compound, system, method, remark, (+2/+1) charge transition level above the VBM of 4H-SiC [eV]
"O vacancy near the interface of SiO2 on 4H-SiC, polar (0001)/(000-1) faces", "5.3 Å into the amorphous SiO2 from interface 2, the C face, (000-1), of 4H-SiC against SiO2, at a site bonded to 2 Si", r2SCAN, one site in one model; a metastable level in HSE06; the same calculation in HSE06 missed its lab check, 0.59